At the MS-B86bl level, As2CaMn2 (space group #164) (remark: not the ground state) shows a theoretical electronic band gap of 0.00 eV.
At the hybrid DFT (HSE06) level, AsGeHf (space group #129) shows a theoretical electronic band gap of 0.00 eV.
At the DFT (r2SCAN) level, PbSSe2Sn2 (space group #164) shows a theoretical electronic band gap of 0.00 eV.
According to HLE17, AgB2CuS4 (space group #82) (+2.4% biaxial strain in the (100) plane) has a theoretical electronic band gap of 3.05 eV.